* BaCdFe4O8 [Imm2]: DFT (r2SCAN) net magnetization 0.00 μB per atom